Calculated properties

wurtzite-derived zinc silicon nitride, substitutional Mn impurity at the Zn site, 1 of 8 replaced by DFT-PBEsol -> net spin moment of the cell 5 μB, largest spin moment on one atom 3.928 μB
tetragonal GaNi2V(1 0 0) slab [I4/mmm], 3.9 Å thick film by DFT-PBEsol -> mean distance to the nearest neighbour 2.341 Å, distance between the film's outermost nuclei 2.270 Å, shortest distance between two atoms 2.305 Å